Compound  Symmetry  Functional  Result
Ti3Pd4As4  Pm  r2SCAN  ΔE_f -0.74 eV/atom
LiBiF6  R-3  HSE06  calculated band gap 5.17 eV
CuCo2(AsO4)2  P-1  r2SCAN+U  rate of change of the band gap with pressure 8.8 meV/GPa; calculated dE_g/d ln V -0.62 eV; calculated direct-gap volume deformation potential a_V -0.69 eV; d ln M/d ln V 0.05; bulk modulus B 70.4 GPa
PtGeS3  C2/m  r2SCAN+rVV10  cell volume per atom 21.6 Å³/atom
C12H12CuN4O4  C2/c  r2SCAN+rVV10  DOS effective mass m_d* of the conduction band 6.5 m₀; electron effective density of states (Nc) at 300 K 4.2e+20 cm⁻³; gap to the next-higher conduction band in the same spin channel 0.00 eV; ΔE from CBM to opposite-spin CBM 1.32 eV; effective mass (holes) 4.2 m₀; m*_DOS,h 4.9 m₀
Co8Au  I4/mmm  r2SCAN  d_NN(Co–Co) 2.38 Å; nearest-neighbour Co–Au distance 2.61 Å
Y8Pt3Te4Se  R-3m  r2SCAN+rVV10  G-modulus 32.4 GPa; modulus of elasticity 84.4 GPa; Poisson's ratio σ 0.30; density 7.29 g cm⁻³; bulk modulus B 70.3 GPa; A_U 0.69
U2Rh2Sn  P4/mbm  r2SCAN  U-projected spin moment magnitude from a calculation with spin-orbit coupling 1.71 μB